Computed values

formula & case & method & remark & VBM depth below vacuum [eV] \\
\hline
Pb4Se3Te & freestanding sheet & LDA & doubtful & 4.64 \\
Sb4S3Se3 & freestanding sheet, biaxial in-plane strain ε = +2% & SCAN & doubtful & 5.79 \\
Pt3S2Te2Se2 & freestanding sheet & optB86b-vdW & - & 5.26 \\
In3Ga3Se4Te2 & freestanding sheet & LDA & doubtful & 5.69 \\
ScGeBiTe4 & freestanding sheet, biaxial in-plane strain ε = +3% & HSE06 & doubtful & 6.31 \\
ZrSe3 & sheet, +4.8% biaxial strain in its plane & PBEsol & - & 5.51 \\
CrOCl & sheet, -0.5% uniaxial strain in its plane, at right angles to a shortest lattice vector & PBEsol & - & 5.51 \\
ScAlCl6 & sheet, +0.75% biaxial strain in its plane & r2SCAN & - & 8.45 \\
TiSn3Se8 & sheet, +1.5% uniaxial strain in its plane, at right angles to a shortest lattice vector, other dimensions held & r2SCAN & - & 6.08 \\
ScCl3 & sheet & PBEsol & - & 8.13 \\
Sb4SSeTe4 & freestanding sheet & r2SCAN & doubtful & 5.06 \\
SnInBiTe4 & freestanding sheet & revTPSS & doubtful & 5.18 \\
Sn2SeTe & freestanding sheet, biaxial in-plane strain ε = -1.2% & r2SCAN & - & 4.01 \\
Sn2GeSe6 & freestanding sheet, biaxial in-plane strain ε = +0.5% & PBEsol+D3(BJ) & - & 5.75 \\
SnS2 & freestanding sheet, biaxial in-plane strain ε = -2.4% & LDA & - & 6.64 \\
In2TeSe & sheet & rSCAN & doubtful & 6.02 \\
WMoS3Se & sheet, +2% uniaxial strain in its plane, at right angles to a shortest lattice vector, other dimensions held & WC & doubtful & 5.87 \\
WS2 & freestanding sheet, biaxial in-plane strain ε = +1% & WC & - & 5.66 \\
C3NH5Cl & freestanding sheet & rVV10 & - & 6.84 \\
AlSe & freestanding sheet & rev-vdW-DF2 & - & 6.11 \\
WMoO6 & sheet & HSE06 & doubtful & 9.29 \\
Ge2S3Se & freestanding sheet, with the lattice vectors of Sn2S3Se & HSE06 & - & 7.09 \\
As4S3Te3 & freestanding sheet, biaxial in-plane strain ε = +3% & LDA & doubtful & 5.96 \\
Sn2HfS6 & freestanding sheet, with the lattice vectors of Sn2PtS6 & PBEsol & - & 6.55 \\